Simulation summary

Hf2Te in C2/m
functional: r²SCAN
ΔH_f: -0.56 eV/atom

LaDyTi2O5S2 in Cmmm
functional: r²SCAN
ΔH_f: -3.19 eV/atom